DFT results

rSCAN gives Li2PtP2O7 in Imma (remark: doubtful: it includes the strain energy of another functional's geometry) an energy of formation of -2.16 eV/atom. SevenNet-0 (machine-learned potential) predicts that rhombohedral YScO3 in R32, #155 has an energy of formation of -3.54 eV/atom. BLYP gives NbTi2VSi4 in Pmm2 (remark: doubtful: it includes the strain energy of another functional's geometry) an energy of formation of -0.13 eV/atom. SCAN gives orthorhombic Fe2PtNi in Pmmm, #47 (remark: doubtful: it includes the strain energy of another functional's geometry) an energy of formation of -0.32 eV/atom.